Calculations on tricarbonyl(2,3-dimethylbutadiene)ruthenium adsorbed on a full inhibitor layer of butylphosphonic acid (bound by BuPO3H2 → PC4H10O3* + ½ H2; 5.7 per nm²), less one molecule per cell, on bare Ru(0001) (1.57 nm² cell) with transition-state theory on optB88-vdW//r2SCAN+rVV10 (remark: not checked against measurements; the reference layer relaxed to a lower form; with estimated vibrations) yield a log10 of the rate constant of molecular desorption in s⁻¹ (150 °C) of 12.3.
Calculations on OH⁻ formation from SnF(OH)3 by gas-phase DEA with loss of neutral SnF(OH)2 with r2SCAN-D4//ωB97X-D3(BJ) (remark: not checked against measurements) yield a thermochemical threshold energy at 0 K of 1.89 eV.
Calculations on a two-atom system of uncharged Sr and Sb in free space (lowest electronic state found, classical scattering by the repulsive part of the potential, Sr striking Sb at rest, by laboratory energy) with scalar-relativistic r2SCAN (remark: not checked against measurements) yield a nuclear stopping cross section (at 172 eV) of 465 eV Å², a nuclear stopping cross section (at 516 eV) of 851 eV Å², a nuclear stopping cross section (at 1720 eV) of 1550 eV Å² and a nuclear stopping cross section (at 5159 eV) of 2450 eV Å².
Calculations on the reaction Cu* + Hhfac(g) + PMe3(g) → Cu(hfac)(PMe3)(g) + 0.5 H2(g) at the added Cu atom (originally bonded to 3 Cu) on (111) surface of copper with one adatom (1.37 nm² cell) with r2SCAN+rVV10 (remark: not checked against measurements) yield an overall reaction energy per atom removed of -1.02 eV.
Calculations on the gas-phase reaction Al(CH3CH2CH2CH2)(CH3)2 → AlH(CH3)2 + CH3CH2CHCH2 with RPBE//PBE0-D3(BJ) (remark: the same calculation in ωB97M-V missed its lab check) yield a reaction enthalpy at 298 K of 78.7 kJ/mol.
With hybrid DFT (HSE06), we obtain for one added water molecule (whole or as two hydroxyls) in amorphous InGaZnO4 (at a site beside a void where it rests at charge 0 as two hydroxyls, with O bonded to Ga at 1.87 Å, In at 2.23 Å, and O bonded to Zn at 1.99 Å, In at 2.12 Å, Fermi level at the conduction band minimum, against water vapour) (remark: a learned potential made the glass; not checked against measurements, and a related check on crystals missed; without dispersion; one site in one model) a formation energy (charge 0) of -0.73 eV.
Calculations on substitutional Pt in germanium (Ge) (net spin 0 μB at charge 0 and 1 μB at charge -1) with DFT (r2SCAN) (remark: the spin is unsure; this method missed its lab check) yield a transition level above valence band (0/-1) of 0.37 eV and a transition level below conduction band (0/-1) of 0.08 eV. When Ge (Fd-3m) is measured, the defect level above the valence band is 0.67 eV (for Pt, acceptor) and the defect level below the conduction band is 0.2 eV (for Pt, acceptor, substitutional, upper level, Hall effect).
With RPBE ΔSCF on r2SCAN+rVV10 geometries, we obtain for a C atom (in C2H5Zn; bonded to 2 H, C and Zn) of reacted ZnEt2 (split into C2H5Zn (on Ru) and C2H5 (on Ru)) on bare RuAl(110) surface (coverage 1.00 per nm²) (remark: its lab check passed, but had no case like this; other products may be lower) a core-level C 1s binding energy (from the Fermi level, calibrated to one measured line) of 283.27 eV.
Calculations on Ag on the Al site in aluminum nitride (AlN) (in its lowest form at each charge) with hybrid DFT (HSE06) (remark: not checked against measurements) yield a lowest principal value of the elastic dipole (positive if it expands the crystal) (charge 0) of 9.3 eV, a middle principal value of the elastic dipole (positive if it expands the crystal) (charge 0) of 9.8 eV and a highest principal value of the elastic dipole (positive if it expands the crystal) (charge 0) of 15.7 eV.
With DFT (r2SCAN), we obtain for a-In-Zn-O (In:Zn = 1:2) containing an O_i defect (at a site where it rests at charge 0 as a peroxide ion, with O bonded to Zn at 2.04 Å, Zn at 2.05 Å, Zn at 2.11 Å, and O bonded to Zn at 2.01 Å, Zn at 2.02 Å) (remark: a learned potential made the glass; not checked against measurements, and a related check on crystals missed; the RPA puts such levels lower in energy; one site in one model; in a larger cell the conduction band may take its electrons) a transition level below conduction band (0/-2) of 0.14 eV.
Calculations on tricarbonyl(trimethylenemethane)ruthenium adsorbed on a full inhibitor layer of benzotriazole (bound by benzotriazole → C6H4N3* + ½ H2; 5.0 per nm²), less one molecule per cell, on bare TiN(100) surface (1.78 nm² cell) with optB88-vdW//r2SCAN+rVV10 (remark: not checked against measurements) yield a molecular adsorption energy (negative if bound) of -0.56 eV.
With ωB97M-V//r2SCAN+rVV10, we obtain for RuCpEt(CO)2 adsorbed on amorphous SiO2 with 4.1 Si-CH3 per nm² (coverage 0.69 per nm², intact) (remark: not checked against measurements; one small patch, and a learned potential made the glass) an adsorption energy (negative if bound) of -0.69 eV.